First-principles data

Ba2MgRh4Sb3 (space group #115) by DFT (r2SCAN) => plasma frequency 3.36 eV, √⟨v_F²⟩ 3.74 ×10⁵ m/s, ρλ 18.4 ×10⁻¹⁶ Ω m², minimum plasma energy ħω_p 2.68 eV, maximum plasma frequency 3.65 eV, ρλ product along the best axis 15.7 ×10⁻¹⁶ Ω m²
CrB-type zirconium monosilicide by DFT (r2SCAN) => plasma frequency 3.64 eV, √⟨v_F²⟩ 6.12 ×10⁵ m/s, ρλ 23.8 ×10⁻¹⁶ Ω m², minimum plasma energy ħω_p 3.36 eV, maximum plasma frequency 3.95 eV, ρλ product along the best axis 21.4 ×10⁻¹⁶ Ω m²